Computed values

Q: What does PBEsol ΔSCF on r2SCAN+rVV10 geometries give for an O atom (in C5H7O2; bonded to C, and to Zr of the surface; accepting an H bond from O) of reacted acetylacetone (enol) (split into C5H7O2 (on Zr) and H (on O)) on bare monoclinic ZrO2(001) (coverage 0.93 per nm²) (remark: its lab check passed, but had no case like this; the surface is metastable, as it has a lower form; other products may be lower)?
A: The O 1s core ionization energy (relative to the vacuum level of the surface with no adsorbate, calibrated using one experimental peak) is 537.82 eV and the O 1s CLS relative to the substrate component is 2.00 eV.

Task: estimate the HSE06 ΔSCF on r2SCAN+rVV10 geometries result for an O atom (in C3H9O3Sn; bonded to C and Sn, and to Zn of the surface) of the adsorbed product of the step O-H* + Sn(OMe)4 → O-Sn(OMe)3* + MeOH on hydroxylated w-ZnO(0001) with a bridging OH coverage of 5.6 nm⁻² (coverage 0.92 per nm²) (remark: its lab check passed, but had no case like this; the slab has an unscreened polarization field; the slab's own field lowers the top's lines by roughly 0.2 eV against the substrate's; the product may have lower forms).
Answer: O 1s core ionization energy (relative to the vacuum level of the surface with no adsorbate, calibrated using one experimental peak) 534.88 eV and O 1s CLS relative to the substrate component 1.76 eV

Task: estimate the HSE06 ΔSCF on r2SCAN+rVV10 geometries result for a surface O atom (bonded to In, and to Zr of the adsorbate; 0.6 Å above the adsorbate-free surface's top heavy atom) beside the adsorbed product of the step O-H* + ZrCp(NMe2)3 → O-Zr(C5H5)(NMe2)2* + HNMe2 on hydroxylated bixbyite In2O3(111), with 3.4 bridging OH per nm² (coverage 0.56 per nm²) (remark: its lab check passed, but had no case like this; the product may have lower forms).
Answer: O 1s core ionization energy (relative to the vacuum level of the surface with no adsorbate, calibrated using one experimental peak) 534.09 eV and O 1s CLS relative to the substrate component 0.26 eV

Q: What does HSE06 ΔSCF on r2SCAN+rVV10 geometries give for an O atom (in CO; bonded to C) of reacted CO (inserted into a surface Ge-Si bond) on Si0.5Ge0.5(100), with OH on each dimer's Si and H on its Ge, on alternate sides of the row (coverage 0.82 per nm²) (remark: one random arrangement of the alloy; other products may be lower; less sure, as electrons probably drifted into a level that the hole pulls down)?
A: The O 1s core ionization energy (relative to the vacuum level of the surface with no adsorbate, calibrated using one experimental peak) is 535.44 eV.

Q: What does PBEsol ΔSCF on r2SCAN+rVV10 geometries give for an O atom (in a molecule with no bond to the surface; bonded to C and Si; one of 3 alike) of intact adsorbed Si(nPr)(OMe)3 on (0001) surface of β-Si3N4 with NH2 and NH coverages of 6.0 and 6.0 nm⁻² (coverage 0.67 per nm²) (remark: its lab check passed, but had no case like this)?
A: The O 1s core ionization energy (relative to the vacuum level of the surface with no adsorbate, calibrated using one experimental peak) is 537.44 eV.

Q: What does r2SCAN ΔSCF on r2SCAN+rVV10 geometries give for a surface O atom (bonded to 3 La, and to Al of the adsorbate; 0.7 Å below the adsorbate-free surface's top heavy atom) beside the adsorbed product of the step O-H* + AlEt3 → O-AlEt2* + C2H6 on hydroxylated hexagonal La2O3(0001) (10.0 OH/nm²) (coverage 0.83 per nm²) (remark: its lab check passed, but had no case like this; one of several forms of this termination; the surface is metastable, as it has a lower form; the product may have lower forms; a little less sure, as it converged slowly)?
A: The O 1s core ionization energy (relative to the vacuum level of the surface with no adsorbate, calibrated using one experimental peak) is 532.74 eV.

Task: estimate the HSE06 ΔSCF on r2SCAN+rVV10 geometries result for a surface O atom (bonded to H and Hf, and to Si of the adsorbate; 0.2 Å above the adsorbate-free surface's top heavy atom) beside intact adsorbed SiMe2Cl2 on hydroxylated monoclinic HfO2(-111), with 2.3 terminal OH and 2.3 bridging OH per nm² (coverage 0.76 per nm²) (remark: its lab check passed, but had no case like this; partly dissociated, with a bond stretched by over 18%; at best metastable, as a reacted form is lower).
Answer: O 1s core ionization energy (relative to the vacuum level of the surface with no adsorbate, calibrated using one experimental peak) 538.01 eV and O 1s CLS relative to the substrate component 2.82 eV

Q: What does r2SCAN ΔSCF on r2SCAN+rVV10 geometries give for an O atom (in CO; bonded to C; one of 2 alike) of the adsorbed product of the step Co(C5H5)(CO)* → Co(C5H5)* + CO* (earlier: CoCp(CO)2 dissociates at its bond to CO) on bare Pt(111) (coverage 0.94 per nm²) (remark: its lab check passed, but had no case like this; the program warned about the relaxation's electronic state; the product may have lower forms)?
A: The O 1s BE (vs. EF, one-point calibration to experiment) is 530.38 eV.

Q: What does PBEsol ΔSCF on r2SCAN geometries give for an O atom (bonded to 1 Al at 1.77 Å, 1 Hf at 1.99 Å and 1 Ti at 2.04 Å; bonded to the added Al; 2.0 Å into the monoclinic HfO2(010) from the electrode's outer plane) at Al on Hf's site (3.3 Å into the monoclinic HfO2(010) from the electrode's outer plane) in a stack of monoclinic HfO2(010) between TiN(001) electrodes (remark: atoms' shifts narrowly missed their lab check; one small model of the interface; the stack has a lower, rebuilt form; the oxide's binding energies are probably too high)?
A: The Fermi-level-referenced O 1s binding energy (calibrated with one measured line) is 530.77 eV.

Task: estimate the PBEsol ΔSCF on r2SCAN geometries result for an O atom (bonded to 2 Ti at 2.22 to 2.26 Å, 2 Hf at 2.26 Å and 1 La at 2.44 Å; bonded to the added La; 1.6 Å into the orthorhombic Hf0.5Zr0.5O2 from the electrode's outer plane that the polarization points towards) at La on Ti's site (0.3 Å outside the electrode's outer plane that the polarization points towards) in a stack of TiN(111)/o-Hf0.5Zr0.5O2/TiN(111) heterostructure with extra O at an areal density of 5.6 nm⁻² (remark: atoms' shifts narrowly missed their lab check; one small model of the interface; the oxide has a head-to-head domain wall; the oxide's binding energies are probably too high).
Answer: Fermi-level-referenced O 1s binding energy (calibrated with one measured line) 531.19 eV

Q: What does r2SCAN ΔSCF on r2SCAN+rVV10 geometries give for an O atom (bonded to C and Zr; accepting an H bond from O; one of 4 alike) of intact adsorbed Zr(OEt)4 on low-cristobalite SiO2 (101) facet terminated by single silanols at 4.9/nm² (coverage 0.61 per nm²) (remark: its lab check passed, but had no case like this)?
A: The O 1s core ionization energy (relative to the vacuum level of the surface with no adsorbate, calibrated using one experimental peak) is 536.51 eV, the O 1s CLS relative to the substrate component is -1.47 eV, the initial-state term of ΔEB(O 1s) relative to the substrate line is -0.72 eV and the final-state component of the O 1s CLS (referenced to the substrate line) is -0.75 eV.

Q: What does HSE06 ΔSCF on r2SCAN+rVV10 geometries give for an O atom (bonded to 2 Si of the surface; O-surface Si 1.65 to 1.67 Å) of reacted RuO4 (split into ORu (on Si) and 3 × O (on Si)) on Si(100)-(2×1), with one NH2 and one H on each dimer, and every NH2 on the same side of the row (coverage 0.85 per nm²) (remark: its lab check passed, but had no case like this; other products may be lower)?
A: The O 1s core ionization energy (relative to the vacuum level of the surface with no adsorbate, calibrated using one experimental peak) is 535.35 eV.

Q: What does r2SCAN ΔSCF on r2SCAN+rVV10 geometries give for an O atom (bonded to 3 Al of the surface) of reacted N2O (split into N2 (with no bond to the surface) and O (on Al)) on clean (111) surface of aluminum (coverage 0.91 per nm²) (remark: its lab check passed, but had no case like this; other products may be lower)?
A: The O 1s BE (vs. EF, one-point calibration to experiment) is 530.91 eV.

Q: What does HSE06 ΔSCF on r2SCAN+rVV10 geometries give for a surface O atom (bonded to 2 Al; accepting an H bond from N; 1.0 Å below the adsorbate-free surface's top heavy atom) beside reacted Ta(NtBu)(NEt2)3 (turned into C16H41N4Ta (with H2 from the slab, on O)) on a-Al2O3 functionalized with OH at 7.2 groups/nm² (coverage 0.45 per nm²) (remark: its lab check passed, but had no case like this; one small patch, and a learned potential made the glass; the surface is metastable, as it has a lower form; other products may be lower)?
A: The O 1s core ionization energy (relative to the vacuum level of the surface with no adsorbate, calibrated using one experimental peak) is 534.39 eV and the O 1s CLS relative to the substrate component is -1.60 eV.

Q: What does RPBE ΔSCF on r2SCAN+rVV10 geometries give for an O atom (in ClMoO2; bonded to Mo, and to Ta of the surface; one of 2 alike) of the adsorbed product of the step MoO2Cl2 → MoO2Cl* + Cl* on clean cubic TaN(100) in a distorted geometry (coverage 0.65 per nm²) (remark: its lab check passed, but had no case like this; the thin slab distorts; the surface is metastable, as it has a lower form; the program warned about the relaxation's electronic state; the slab is probably too thin, so it may be 0.4 eV off; the product may have lower forms)?
A: The O 1s BE (vs. EF, one-point calibration to experiment) is 530.05 eV.

Task: estimate the r2SCAN ΔSCF on r2SCAN+rVV10 geometries result for an O atom (bonded to C, and to Mg of the surface; one of 2 alike) of intact adsorbed CoCp(CO)2 on bare MgO(100) (coverage 0.71 per nm²) (remark: its lab check passed, but had no case like this; less sure, as electrons probably drifted into a level that the hole pulls down).
Answer: O 1s core ionization energy (relative to the vacuum level of the surface with no adsorbate, calibrated using one experimental peak) 538.70 eV, O 1s CLS relative to the substrate component 4.83 eV and final-state component of the O 1s CLS (referenced to the substrate line) 0.07 eV

Task: estimate the r2SCAN ΔSCF on r2SCAN+rVV10 geometries result for a surface O atom (bonded to Zn and Ga, and to Si of the adsorbate; 0.4 Å below the adsorbate-free surface's top heavy atom) beside reacted SiH2(NEt2)2 (turned into C8H23N2Si (with H from the slab, on Ga and O)) on a-InGaZnO4 functionalized with OH at 6.9 groups/nm² (coverage 0.43 per nm²) (remark: its lab check passed, but had no case like this; one small patch, and a learned potential made the glass; the surface is metastable, as it has a lower form; other products may be lower).
Answer: O 1s core ionization energy (relative to the vacuum level of the surface with no adsorbate, calibrated using one experimental peak) 535.81 eV, O 1s CLS relative to the substrate component 1.27 eV, initial-state term of ΔEB(O 1s) relative to the substrate line 0.45 eV and final-state component of the O 1s CLS (referenced to the substrate line) 0.82 eV

Q: What does PBEsol ΔSCF on r2SCAN+rVV10 geometries give for a surface O atom (bonded to 2 Ga, and to B of the adsorbate; level with the adsorbate-free surface's top heavy atom) beside reacted BCl3 (split into BCl2 (on Ga and O) and Cl (on Ga)) on clean (010) surface of β-Ga2O3 (coverage 0.73 per nm²) (remark: its lab check passed, but had no case like this; the surface is metastable, as it has a lower form; other products may be lower)?
A: The O 1s core ionization energy (relative to the vacuum level of the surface with no adsorbate, calibrated using one experimental peak) is 537.91 eV and the O 1s CLS relative to the substrate component is 1.48 eV.

Q: What does r2SCAN ΔSCF give for an O atom (bonded to 3 Al at 1.84 to 2.27 Å and 1 Pt at 2.12 Å; 2.5 Å into the amorphous Al2O3 from the electrode's outer plane) in a stack of pair of Pt(111) electrodes separated by amorphous Al2O3 (remark: atoms' shifts narrowly missed their lab check; one small model of the interface; the oxide's binding energies are probably too high)?
A: The Fermi-level-referenced O 1s binding energy (calibrated with one measured line) is 529.51 eV.

Q: What does HSE06 ΔSCF on r2SCAN+rVV10 geometries give for a surface O atom (bonded to H and Ge, and to In of the adsorbate; 0.1 Å below the adsorbate-free surface's top heavy atom) beside the adsorbed product of the step O-H* + InMe3 → O-InMe2* + CH4 on dimerized Ge(100) (2×1) fully covered by OH/H pairs, one per dimer, with the OH groups in line along one side of the row (coverage 0.78 per nm²) (remark: its lab check passed, but had no case like this; the product may have lower forms)?
A: The O 1s core ionization energy (relative to the vacuum level of the surface with no adsorbate, calibrated using one experimental peak) is 536.81 eV.

Q: What does r2SCAN ΔSCF on r2SCAN+rVV10 geometries give for an O atom (in CH3O3S; bonded to S, and to Cu of the surface) of reacted MeSO3H (split into CH3O3S (on Cu) and H (on O)) on bare Cu2O(111) (coverage 0.81 per nm²) (remark: its lab check passed, but had no case like this; another termination may be more stable; the surface is metastable, as it has a lower form; includes a rearrangement of the slab; other products may be lower)?
A: The O 1s core ionization energy (relative to the vacuum level of the surface with no adsorbate, calibrated using one experimental peak) is 537.11 eV, the O 1s CLS relative to the substrate component is 1.37 eV, the initial-state term of ΔEB(O 1s) relative to the substrate line is -0.26 eV and the final-state component of the O 1s CLS (referenced to the substrate line) is 1.63 eV.

Task: estimate the r2SCAN ΔSCF on r2SCAN+rVV10 geometries result for an O atom (in a molecule with no bond to the surface; bonded to 3 H; donating 3 H bonds to O) of intact adsorbed H2O on AlN(0001) with three OH and one H2O per four outermost Al atoms, one on each (coverage 1.00 per nm²) (remark: its lab check passed, but had no case like this; the slab has an unscreened polarization field; the surface is metastable, as it has a lower form; the slab's own field lowers the top's lines by roughly 0.55 eV against the substrate's).
Answer: O 1s core ionization energy (relative to the vacuum level of the surface with no adsorbate, calibrated using one experimental peak) 538.15 eV

Q: What does r2SCAN ΔSCF on r2SCAN+rVV10 geometries give for a surface O atom (bonded to 2 Ti, and to Ti of the adsorbate; 1.0 Å below the adsorbate-free surface's top heavy atom) beside the adsorbed product of the step O-Ti(OMe)3* + H2O → O-Ti(OH)(OMe)2* + MeOH (earlier: Ti(OMe)4 monomer binds at O-H and loses OMe as MeOH) on hydroxylated (001) face of anatase-phase TiO2 bearing 4.7 terminal OH groups per square nanometer (coverage 0.78 per nm²) (remark: its lab check passed, but had no case like this; the real surface's full reconstruction is left out; the product may have lower forms)?
A: The O 1s core ionization energy (relative to the vacuum level of the surface with no adsorbate, calibrated using one experimental peak) is 535.29 eV, the O 1s CLS relative to the substrate component is -0.36 eV, the initial-state term of ΔEB(O 1s) relative to the substrate line is -0.55 eV and the final-state component of the O 1s CLS (referenced to the substrate line) is 0.19 eV.

Q: What does r2SCAN ΔSCF on r2SCAN+rVV10 geometries give for an O atom (bonded to H and S) of intact adsorbed MeSO3H on clean (0001) surface of cobalt (coverage 1.19 per nm²) (remark: its lab check passed, but had no case like this; at best metastable, as a reacted form is lower)?
A: The O 1s BE (vs. EF, one-point calibration to experiment) is 533.10 eV.